Simulation summary

compound	space group	theory	result
Hf4AuGeN2	P-6m2	MACE-MPA-0 (machine-learned potential)	Voigt–Reuss–Hill shear modulus 57.67 GPa; Young's modulus E in the Hill approximation 153.3 GPa; single-crystal elastic constant C11 208.6 GPa; single-crystal elastic constant C12 96.04 GPa; single-crystal elastic constant C13 128.4 GPa; single-crystal elastic constant C33 239.6 GPa
Al1 As1 Ga1 P1	R3m	GGA-PBEsol	single-crystal elastic constant C33 156.5 GPa; single-crystal elastic constant C44 39.68 GPa; Poisson's ratio (Voigt–Reuss–Hill average) 0.257; empirically estimated Vickers hardness 6.798 GPa; longitudinal wave speed c_L in a polycrystal 5.929 km/s; v_t (polycrystal) 3.393 km/s